Calculated properties

Crystal  Space group  Case  Method  Remark  Result
TiCoAl4  -  thin (010)-oriented layer, ~10 Å thick, indexed on the ordered crystal's axes, outermost Al replaced by Pt  r2SCAN  -  density of states within about 0.2 eV of the Fermi level 0.658 states/eV per atom
In8GaBi2  Immm  -  PET-OMAD-S (machine-learned potential)  -  formation energy 0.0 eV/atom
InSb2S4F  -  Mg_Sb center (5-fold site) in a sheet, 1 of 8 replaced  r2SCAN+D3(BJ)-ATM  doubtful  electron affinity 5.8 eV
Ag2S3  Fdd2  (100) surface, 9.0 Å film  HSE06  -  electron affinity 4.5 eV
MgCd2SSe2  Immm  V_Cd× center, 30-atom simulation cell  PBEsol  -  calculated widest gap near the Fermi level 0.517 eV; calculated gap between filled and empty levels 0.000 eV
Cu2CdI4  Fmm2  -  GFN1-xTB (tight binding)  -  volume 33 Å³/atom
LiNbO3-type magnesium metatitanate  -  In_Ti center, 1 of 8 replaced  DD-r2SCANH  -  calculated gap between filled and empty levels 0.000 eV; net spin moment of the cell 1 μB; largest spin moment on one atom 0.185 μB
Fe2CoGe  F-43m  Sc substituting for Fe (next to 4 Fe and 4 Ge), 1 in 16  SOGGA  -  density of states within about 0.4 eV of the Fermi level 0.676 states/eV per atom; spin polarisation near the Fermi level -22.56 %; net spin moment of the cell 40.78 μB; largest spin moment on one atom 2.686 μB
chalcopyrite zinc tin arsenide  -  Mn_Sn center, 1 of 10 replaced  PBEsol+SOC  -  net spin moment of the cell 3.038 μB; largest spin moment on one atom 3.124 μB; largest orbital moment on one atom, in size 0.015 μB
Zr5Pt  Cmmm  -  EAM (force field)  doubtful: it relaxed to a cell whose proportions differ from the given one's by over 8%  elastic Debye temperature 203.1 K
InGaAlP3  Cc  (010) surface, thickness t = 17.8 Å  WC  doubtful: it includes the strain energy of another functional's geometry  surface energy 0.9 J/m2
Pt3Ag5  P4/mmm  (110) surface, thickness t = 9.9 Å  r2SCAN  -  mean distance to the nearest neighbour 2.788 Å; distance between the film's outermost nuclei 8.277 Å; shortest distance between two atoms 2.673 Å